Simulation summary

When substitutional N on the C site (NC) (site 2 of 3) in NbSi₄C₅ (space group I-4m2, no. 119) (on 1 of 25 sublattice sites) is calculated with vdW-DF2, the density of states within about 0.4 eV of the Fermi level is 0.332 states/eV per atom.